Computed values

niobium–rhenium neutral-atom pair in isolation, lowest-lying state found, central collision (b = 0), energy in the centre-of-mass frame / scalar-relativistic CCSD(T) (remark: not checked against measurements) / internuclear separation at closest approach for E = 1000 eV: 0.710 Å / internuclear separation at closest approach for E = 3000 eV: 0.523 Å
ruthenium–cesium neutral-atom pair in isolation, lowest-lying state found, central collision (b = 0), energy in the centre-of-mass frame / scalar-relativistic MP2 (remark: not checked against measurements) / internuclear separation at closest approach for E = 1 eV: 1.969 Å / internuclear separation at closest approach for E = 3 eV: 1.867 Å / internuclear separation at closest approach for E = 10 eV: 1.693 Å / internuclear separation at closest approach for E = 30 eV: 1.490 Å / internuclear separation at closest approach for E = 100 eV: 1.225 Å / internuclear separation at closest approach for E = 300 eV: 0.979 Å
an isolated pair of neutral Rh and Hg atoms, lowest electronic state found, head-on collision, by centre-of-mass energy / scalar-relativistic PBE0 (remark: not checked against measurements) / internuclear separation at closest approach for E = 1000 eV: 0.746 Å / internuclear separation at closest approach for E = 3000 eV: 0.548 Å
neon–germanium neutral-atom pair in isolation, lowest-lying state found, central collision (b = 0), energy in the centre-of-mass frame / scalar-relativistic r2SCAN (remark: not checked against measurements) / internuclear separation at closest approach for E = 1 eV: 1.884 Å / internuclear separation at closest approach for E = 3 eV: 1.616 Å / internuclear separation at closest approach for E = 10 eV: 1.333 Å / internuclear separation at closest approach for E = 30 eV: 1.098 Å / internuclear separation at closest approach for E = 100 eV: 0.862 Å / internuclear separation at closest approach for E = 300 eV: 0.644 Å
chromium–lanthanum neutral-atom pair in isolation, lowest-lying state found, central collision (b = 0), energy in the centre-of-mass frame / scalar-relativistic ωB97M-V (remark: not checked against measurements) / internuclear separation at closest approach for E = 1 eV: 1.826 Å / internuclear separation at closest approach for E = 3 eV: 1.715 Å / internuclear separation at closest approach for E = 10 eV: 1.540 Å / internuclear separation at closest approach for E = 30 eV: 1.330 Å / internuclear separation at closest approach for E = 100 eV: 1.077 Å / internuclear separation at closest approach for E = 300 eV: 0.853 Å
nitrogen–iridium neutral-atom pair in isolation, lowest-lying state found, central collision (b = 0), energy in the centre-of-mass frame / scalar-relativistic ωB97M-V (remark: not checked against measurements; lacks spin-orbit coupling, which matters here) / internuclear separation at closest approach for E = 1 eV: 1.281 Å / internuclear separation at closest approach for E = 3 eV: 1.247 Å / internuclear separation at closest approach for E = 10 eV: 1.165 Å / internuclear separation at closest approach for E = 30 eV: 1.036 Å / internuclear separation at closest approach for E = 100 eV: 0.849 Å
an isolated pair of neutral Ti and Ga atoms, lowest electronic state found, head-on collision, by centre-of-mass energy / scalar-relativistic PBE0 (remark: not checked against measurements) / internuclear separation at closest approach for E = 1000 eV: 0.525 Å / internuclear separation at closest approach for E = 3000 eV: 0.364 Å
manganese–palladium neutral-atom pair in isolation, lowest-lying state found, central collision (b = 0), energy in the centre-of-mass frame / scalar-relativistic CCSD(T) (remark: not checked against measurements) / internuclear separation at closest approach for E = 1 eV: 1.815 Å / internuclear separation at closest approach for E = 30 eV: 1.289 Å / internuclear separation at closest approach for E = 100 eV: 1.032 Å / internuclear separation at closest approach for E = 300 eV: 0.811 Å / internuclear separation at closest approach for E = 1000 eV: 0.602 Å / internuclear separation at closest approach for E = 3000 eV: 0.4229 Å
lithium–xenon neutral-atom pair in isolation, lowest-lying state found, central collision (b = 0), energy in the centre-of-mass frame / scalar-relativistic r2SCAN (remark: not checked against measurements) / internuclear separation at closest approach for E = 1 eV: 2.155 Å / internuclear separation at closest approach for E = 3 eV: 1.830 Å / internuclear separation at closest approach for E = 10 eV: 1.476 Å / internuclear separation at closest approach for E = 30 eV: 1.136 Å / internuclear separation at closest approach for E = 100 eV: 0.794 Å / internuclear separation at closest approach for E = 300 eV: 0.555 Å
ruthenium–palladium neutral-atom pair in isolation, lowest-lying state found, central collision (b = 0), energy in the centre-of-mass frame / scalar-relativistic r2SCAN (remark: not checked against measurements) / internuclear separation at closest approach for E = 1000 eV: 0.693 Å / internuclear separation at closest approach for E = 3000 eV: 0.4944 Å
niobium–osmium neutral-atom pair in isolation, lowest-lying state found, central collision (b = 0), energy in the centre-of-mass frame / scalar-relativistic PBE0 (remark: not checked against measurements; lacks spin-orbit coupling, which matters here) / internuclear separation at closest approach for E = 1 eV: 1.647 Å / internuclear separation at closest approach for E = 3 eV: 1.605 Å / internuclear separation at closest approach for E = 10 eV: 1.507 Å / internuclear separation at closest approach for E = 30 eV: 1.361 Å / internuclear separation at closest approach for E = 100 eV: 1.152 Å
aluminum–yttrium neutral-atom pair in isolation, lowest-lying state found, central collision (b = 0), energy in the centre-of-mass frame / scalar-relativistic ωB97M-V (remark: not checked against measurements) / internuclear separation at closest approach for E = 1000 eV: 0.507 Å / internuclear separation at closest approach for E = 3000 eV: 0.3319 Å
scandium–antimony neutral-atom pair in isolation, lowest-lying state found, central collision (b = 0), energy in the centre-of-mass frame / scalar-relativistic r2SCAN (remark: not checked against measurements) / internuclear separation at closest approach for E = 1 eV: 1.991 Å / internuclear separation at closest approach for E = 3 eV: 1.895 Å / internuclear separation at closest approach for E = 10 eV: 1.697 Å / internuclear separation at closest approach for E = 30 eV: 1.435 Å / internuclear separation at closest approach for E = 100 eV: 1.134 Å / internuclear separation at closest approach for E = 300 eV: 0.855 Å
calcium–niobium neutral-atom pair in isolation, lowest-lying state found, central collision (b = 0), energy in the centre-of-mass frame / scalar-relativistic r2SCAN (remark: not checked against measurements) / internuclear separation at closest approach for E = 1000 eV: 0.567 Å / internuclear separation at closest approach for E = 3000 eV: 0.3884 Å
an isolated pair of neutral Zr and Os atoms, lowest electronic state found, head-on collision, by centre-of-mass energy / scalar-relativistic CCSD(T) (remark: not checked against measurements; lacks spin-orbit coupling, which matters here) / internuclear separation at closest approach for E = 1 eV: 1.642 Å / internuclear separation at closest approach for E = 3 eV: 1.604 Å / internuclear separation at closest approach for E = 100 eV: 1.155 Å
an isolated pair of neutral Xe and Hg atoms, lowest electronic state found, head-on collision, by centre-of-mass energy / scalar-relativistic MP2 (remark: not checked against measurements) / internuclear separation at closest approach for E = 1 eV: 2.703 Å / internuclear separation at closest approach for E = 3 eV: 2.344 Å / internuclear separation at closest approach for E = 10 eV: 1.954 Å / internuclear separation at closest approach for E = 30 eV: 1.631 Å / internuclear separation at closest approach for E = 100 eV: 1.312 Å / internuclear separation at closest approach for E = 300 eV: 1.051 Å
yttrium–rhodium neutral-atom pair in isolation, lowest-lying state found, central collision (b = 0), energy in the centre-of-mass frame / scalar-relativistic MP2 (remark: not checked against measurements; less sure, as one determinant describes the pair poorly; far from CCSD(T), as second order isn't enough) / internuclear separation at closest approach for E = 1 eV: 1.614 Å / internuclear separation at closest approach for E = 3 eV: 1.576 Å / internuclear separation at closest approach for E = 10 eV: 1.482 Å
sodium–selenium neutral-atom pair in isolation, lowest-lying state found, central collision (b = 0), energy in the centre-of-mass frame / scalar-relativistic LDA (remark: not checked against measurements) / internuclear separation at closest approach for E = 1 eV: 1.782 Å / internuclear separation at closest approach for E = 3 eV: 1.664 Å / internuclear separation at closest approach for E = 10 eV: 1.432 Å / internuclear separation at closest approach for E = 30 eV: 1.157 Å / internuclear separation at closest approach for E = 100 eV: 0.886 Å / internuclear separation at closest approach for E = 300 eV: 0.674 Å
krypton–niobium neutral-atom pair in isolation, lowest-lying state found, central collision (b = 0), energy in the centre-of-mass frame / scalar-relativistic LDA (remark: not checked against measurements) / internuclear separation at closest approach for E = 1 eV: 2.159 Å / internuclear separation at closest approach for E = 3 eV: 1.984 Å / internuclear separation at closest approach for E = 10 eV: 1.730 Å / internuclear separation at closest approach for E = 30 eV: 1.460 Å / internuclear separation at closest approach for E = 100 eV: 1.159 Å / internuclear separation at closest approach for E = 300 eV: 0.894 Å
zinc–iodine neutral-atom pair in isolation, lowest-lying state found, central collision (b = 0), energy in the centre-of-mass frame / scalar-relativistic r2SCAN (remark: not checked against measurements) / internuclear separation at closest approach for E = 1000 eV: 0.644 Å / internuclear separation at closest approach for E = 3000 eV: 0.4604 Å
oxygen–germanium neutral-atom pair in isolation, lowest-lying state found, central collision (b = 0), energy in the centre-of-mass frame / scalar-relativistic PBE0 (remark: not checked against measurements) / internuclear separation at closest approach for E = 1000 eV: 0.3983 Å / internuclear separation at closest approach for E = 3000 eV: 0.2548 Å
isolated Mn⁰–Mn⁰ atom pair, lowest-lying state found, central collision (b = 0), energy in the centre-of-mass frame / scalar-relativistic r2SCAN (remark: not checked against measurements) / internuclear separation at closest approach for E = 1 eV: 1.943 Å / internuclear separation at closest approach for E = 3 eV: 1.535 Å / internuclear separation at closest approach for E = 10 eV: 1.271 Å / internuclear separation at closest approach for E = 30 eV: 1.095 Å / internuclear separation at closest approach for E = 100 eV: 0.885 Å / internuclear separation at closest approach for E = 300 eV: 0.691 Å
chlorine–arsenic neutral-atom pair in isolation, lowest-lying state found, central collision (b = 0), energy in the centre-of-mass frame / scalar-relativistic CCSD(T) (remark: not checked against measurements) / internuclear separation at closest approach for E = 1 eV: 1.677 Å / internuclear separation at closest approach for E = 3 eV: 1.608 Å / internuclear separation at closest approach for E = 10 eV: 1.460 Å / internuclear separation at closest approach for E = 30 eV: 1.262 Å / internuclear separation at closest approach for E = 100 eV: 0.993 Å / internuclear separation at closest approach for E = 300 eV: 0.735 Å
an isolated pair of neutral Al and Mo atoms, lowest electronic state found, head-on collision, by centre-of-mass energy / scalar-relativistic PBE0 (remark: not checked against measurements) / internuclear separation at closest approach for E = 1 eV: 1.946 Å / internuclear separation at closest approach for E = 3 eV: 1.780 Å / internuclear separation at closest approach for E = 10 eV: 1.532 Å / internuclear separation at closest approach for E = 30 eV: 1.283 Å / internuclear separation at closest approach for E = 100 eV: 1.006 Å / internuclear separation at closest approach for E = 300 eV: 0.744 Å
technetium–antimony neutral-atom pair in isolation, lowest-lying state found, central collision (b = 0), energy in the centre-of-mass frame / scalar-relativistic MP2 (remark: not checked against measurements) / internuclear separation at closest approach for E = 1 eV: 1.964 Å / internuclear separation at closest approach for E = 3 eV: 1.887 Å / internuclear separation at closest approach for E = 10 eV: 1.725 Å / internuclear separation at closest approach for E = 100 eV: 1.219 Å
palladium–osmium neutral-atom pair in isolation, lowest-lying state found, central collision (b = 0), energy in the centre-of-mass frame / scalar-relativistic ωB97M-V (remark: not checked against measurements) / internuclear separation at closest approach for E = 300 eV: 0.962 Å / internuclear separation at closest approach for E = 1000 eV: 0.733 Å / internuclear separation at closest approach for E = 3000 eV: 0.539 Å
fluorine–antimony neutral-atom pair in isolation, lowest-lying state found, central collision (b = 0), energy in the centre-of-mass frame / scalar-relativistic LDA (remark: not checked against measurements) / internuclear separation at closest approach for E = 1 eV: 1.445 Å / internuclear separation at closest approach for E = 3 eV: 1.403 Å / internuclear separation at closest approach for E = 10 eV: 1.302 Å / internuclear separation at closest approach for E = 30 eV: 1.152 Å / internuclear separation at closest approach for E = 100 eV: 0.936 Å / internuclear separation at closest approach for E = 300 eV: 0.701 Å
beryllium–rhodium neutral-atom pair in isolation, lowest-lying state found, central collision (b = 0), energy in the centre-of-mass frame / scalar-relativistic MP2 (remark: not checked against measurements) / internuclear separation at closest approach for E = 1000 eV: 0.3558 Å / internuclear separation at closest approach for E = 3000 eV: 0.2181 Å
neon–scandium neutral-atom pair in isolation, lowest-lying state found, central collision (b = 0), energy in the centre-of-mass frame / scalar-relativistic LDA (remark: not checked against measurements) / internuclear separation at closest approach for E = 1000 eV: 0.3931 Å / internuclear separation at closest approach for E = 3000 eV: 0.2405 Å
scandium–gallium neutral-atom pair in isolation, lowest-lying state found, central collision (b = 0), energy in the centre-of-mass frame / scalar-relativistic PBE0 (remark: not checked against measurements) / internuclear separation at closest approach for E = 1 eV: 1.991 Å / internuclear separation at closest approach for E = 3 eV: 1.827 Å / internuclear separation at closest approach for E = 10 eV: 1.549 Å / internuclear separation at closest approach for E = 30 eV: 1.277 Å / internuclear separation at closest approach for E = 100 eV: 0.992 Å / internuclear separation at closest approach for E = 300 eV: 0.739 Å
rubidium–iodine neutral-atom pair in isolation, lowest-lying state found, central collision (b = 0), energy in the centre-of-mass frame / scalar-relativistic Hartree-Fock (remark: not checked against measurements) / internuclear separation at closest approach for E = 1000 eV: 0.700 Å / internuclear separation at closest approach for E = 3000 eV: 0.4905 Å
hydrogen–neon neutral-atom pair in isolation, lowest-lying state found, central collision (b = 0), energy in the centre-of-mass frame / scalar-relativistic LDA (remark: not checked against measurements) / internuclear separation at closest approach for E = 1000 eV: 0.0887 Å